{"formula": "trigonal Rb3ClBr2", "sg": "P-3m1", "xc": "MS2", "remark": "doubtful: it includes the strain energy of another functional's geometry", "ΔE_f [eV atom⁻¹]": -1.99}